{"compound": "interstitial La in amorphous MgSiO₃", "system": "q = +3 e, averaged over the simulation cells", "method": "DD-PBE0 on r2SCAN geometries", "remark": "not checked against measurements; a learned potential made the glass; a lower path may be missing", "barrier for 10 Å migration out of its deepest site [eV]": 3.92}
{"compound": "interstitial Mg in amorphous Na₂Si₂O₅", "system": "q = +2 e, averaged over the simulation cells", "method": "DFT-r2SCAN", "remark": "not checked against measurements; a learned potential made the glass; a lower path may be missing", "barrier for 10 Å migration out of its deepest site [eV]": 2.82}
{"compound": "interstitial Hf in amorphous InGaZnO₄", "system": "q = +4 e, averaged over the simulation cells", "method": "DD-PBE0 on r2SCAN geometries", "remark": "not checked against measurements; a learned potential made the glass; a lower path may be missing", "barrier for 10 Å migration out of its deepest site [eV]": 4.48}
{"compound": "extra Ni atom in OSG (SiCOH) with a methyl group on every Si", "system": "q = 0 e, averaged over the simulation cells", "method": "DD-PBE0 on r2SCAN geometries", "remark": "not checked against measurements; the glass is a bond-switching model; an electronic state is unsure", "barrier for 10 Å migration out of its deepest site [eV]": 1.35}
{"compound": "interstitial Ir in amorphous ZnSnO₃", "system": "q = +3 e, averaged over the simulation cells", "method": "DFT-r2SCAN", "remark": "not checked against measurements; a learned potential made the glass; a saddle is unconfirmed", "barrier for 10 Å migration out of its deepest site [eV]": 3.89}
{"compound": "an extra Zn atom in amorphous SnO2", "system": "charge +2, mean over cells", "method": "DFT-r2SCAN", "remark": "not checked against measurements; a learned potential made the glass; may be too low, as a lower state was found", "barrier for 10 Å migration out of its deepest site [eV]": 2.55}
{"compound": "interstitial Ni in amorphous MgAl₂O₄", "system": "q = +1 e, averaged over the simulation cells", "method": "DD-PBE0 on r2SCAN geometries", "remark": "not checked against measurements; a learned potential made the glass", "barrier for 10 Å migration out of its deepest site [eV]": 1.64}
{"compound": "a-SiO₂ (low density) containing one interstitial Mo atom", "system": "q = 0 e, averaged over the simulation cells", "method": "r2SCAN+rVV10 on r2SCAN geometries", "remark": "not checked against measurements; the glass is a bond-switching model; an electronic state is unsure", "barrier for 10 Å migration out of its deepest site [eV]": 1.98}
{"compound": "an extra Ir atom in amorphous GeSe", "system": "charge 0, mean over cells", "method": "r2SCAN+rVV10 on r2SCAN geometries", "remark": "not checked against measurements; a learned potential made the glass; charge or spin leaves the guest in some cells; a saddle is unconfirmed; a lower path may be missing", "barrier for 10 Å migration out of its deepest site [eV]": 2.70}
{"compound": "interstitial Co in amorphous GeO₂", "system": "q = +2 e, averaged over the simulation cells", "method": "r2SCAN+rVV10 on r2SCAN geometries", "remark": "not checked against measurements; a learned potential made the glass", "barrier for 10 Å migration out of its deepest site [eV]": 1.38}
{"compound": "interstitial Ca in amorphous Si₂N₂O", "system": "q = 0 e, averaged over the simulation cells", "method": "r2SCAN+rVV10 on r2SCAN geometries", "remark": "not checked against measurements; a learned potential made the glass; the guest binds to a flaw of the glass in some cells; a lower path may be missing; the glass settles at the lowest site, which raises the barrier", "barrier for 10 Å migration out of its deepest site [eV]": 3.59}
{"compound": "interstitial Ag in amorphous AlN", "system": "q = 0 e, averaged over the simulation cells", "method": "r2SCAN+rVV10 on r2SCAN geometries", "remark": "not checked against measurements; a learned potential made the glass; charge or spin leaves the guest in some cells; may be too low, as a lower state was found; a lower path may be missing", "barrier for 10 Å migration out of its deepest site [eV]": 2.90}
{"compound": "cobalt interstitial in hydrogenated SiCN glass, 21 at.% hydrogen", "system": "q = +1 e, averaged over the simulation cells", "method": "PBEsol on r2SCAN geometries", "remark": "not checked against measurements; the glass is a bond-switching model; the guest binds to a flaw of the glass in some cells; the glass settles at the lowest site, which raises the barrier; a lower path may be missing", "barrier for 10 Å migration out of its deepest site [eV]": 2.65}
{"compound": "a-SiO₂ (low density) containing one interstitial Rh atom", "system": "q = 0 e, averaged over the simulation cells", "method": "HSE06 on r2SCAN geometries", "remark": "not checked against measurements; the glass is a bond-switching model", "barrier for 10 Å migration out of its deepest site [eV]": 1.07}
{"compound": "interstitial Y in organosilicate glass (SiCOH), CH3/Si = 1/3", "system": "q = +1 e, averaged over the simulation cells", "method": "DFT-r2SCAN", "remark": "not checked against measurements; the glass is a bond-switching model; a lower path may be missing; a saddle is unconfirmed", "barrier for 10 Å migration out of its deepest site [eV]": 3.54}
{"compound": "extra Ge atom in OSG (SiCOH) with a methyl group on every Si", "system": "q = 0 e, averaged over the simulation cells", "method": "PBEsol on r2SCAN geometries", "remark": "not checked against measurements; the glass is a bond-switching model; a lower path may be missing", "barrier for 10 Å migration out of its deepest site [eV]": 2.65}
{"compound": "titanium interstitial in hydrogenated SiCN glass, 39 at.% hydrogen", "system": "q = 0 e, averaged over the simulation cells", "method": "HSE06 on r2SCAN geometries", "remark": "not checked against measurements; the glass is a bond-switching model; a lower path may be missing", "barrier for 10 Å migration out of its deepest site [eV]": 3.69}
{"compound": "interstitial Ni in amorphous La₂O₃", "system": "q = +2 e, averaged over the simulation cells", "method": "DD-PBE0 on r2SCAN geometries", "remark": "not checked against measurements; a learned potential made the glass; an electronic state is unsure; may be too low, as a lower state was found", "barrier for 10 Å migration out of its deepest site [eV]": 2.87}
{"compound": "interstitial W atom in a-SiOₓ (x = 1.5)", "system": "q = 0 e, averaged over the simulation cells", "method": "DD-PBE0 on r2SCAN geometries", "remark": "not checked against measurements; the glass is a bond-switching model; an electronic state is unsure", "barrier for 10 Å migration out of its deepest site [eV]": 3.89}
{"compound": "aluminum interstitial in hydrogenated SiCN glass, 21 at.% hydrogen", "system": "q = 0 e, averaged over the simulation cells", "method": "PBEsol on r2SCAN geometries", "remark": "not checked against measurements; the glass is a bond-switching model; the guest binds to a flaw of the glass in some cells", "barrier for 10 Å migration out of its deepest site [eV]": 4.28}
{"compound": "interstitial Mn in amorphous HfSiO₄", "system": "q = +2 e, averaged over the simulation cells", "method": "HSE06 on r2SCAN geometries", "remark": "not checked against measurements; a learned potential made the glass", "barrier for 10 Å migration out of its deepest site [eV]": 1.70}
{"compound": "interstitial Ni in amorphous Zn₂SiO₄", "system": "q = 0 e, averaged over the simulation cells", "method": "DFT-r2SCAN", "remark": "not checked against measurements; a learned potential made the glass; charge or spin leaves the guest in some cells", "barrier for 10 Å migration out of its deepest site [eV]": 1.96}